formula & case & theory & remark & XPS chemical shift ΔE$_{b}$ of the Ga 2p level relative to its mean in the defect-free film [eV] \\
\hline
a-Ga-Zn-O (cation ratio Ga:Zn = 5:1) & Ga atom (neighbours O at 1.83, 1.83, 1.84 and 1.85 Å; nearest metal Ga at 2.79 Å; 3.03 Å from the defect) at interstitial H (charge +1; as a hydroxyl; nearest metals Ga at 2.4 Å, Ga at 2.5 Å, Ga at 2.9 Å, Ga at 3.0 Å and Ga at 3.0 Å) & LAK ΔSCF on r²SCAN geometries & not checked against measurements; a learned potential made the glass; without the cell's charged background, about 0.2 eV higher per unit of positive charge & 0.18 \\